{"compound": "CoBi2", "space_group": "C2/m", "method": "r2SCAN+rVV10", "states at the Fermi level [per eV per atom]": 0.56}
{"compound": "SrCa2Pd2", "space_group": "C2/c", "method": "r2SCAN", "states at the Fermi level [per eV per atom]": 0.50}
{"compound": "Cs2Np2PuTe6", "space_group": "C2/m", "method": "r2SCAN+rVV10", "states at the Fermi level [per eV per atom]": 0.10}
{"compound": "YRu4Si2", "space_group": "P4_2/mnm", "method": "r2SCAN", "states at the Fermi level [per eV per atom]": 0.76}
{"compound": "Co4ZnAl5", "space_group": "P4/mmm", "method": "r2SCAN", "states at the Fermi level [per eV per atom]": 0.23}
{"compound": "Sc6Cu5Au", "space_group": "Cmmm", "method": "r2SCAN", "states at the Fermi level [per eV per atom]": 0.63}
{"compound": "PtPb2", "space_group": "I4/mcm", "method": "r2SCAN", "states at the Fermi level [per eV per atom]": 0.48}
{"compound": "La5Bi2Sb2", "space_group": "Cmce", "method": "r2SCAN+rVV10", "states at the Fermi level [per eV per atom]": 0.88}
{"compound": "BaEuZnS3", "space_group": "Cmcm", "method": "r2SCAN+rVV10", "states at the Fermi level [per eV per atom]": 0.20}
{"compound": "Mn2FeGa3", "space_group": "Cmce", "method": "r2SCAN", "states at the Fermi level [per eV per atom]": 0.28}
{"compound": "YNi6Si6", "space_group": "P-4b2", "method": "r2SCAN", "states at the Fermi level [per eV per atom]": 0.27}
{"compound": "Rb2TlTeS", "space_group": "P2_1/m", "method": "r2SCAN+rVV10", "states at the Fermi level [per eV per atom]": 0.12}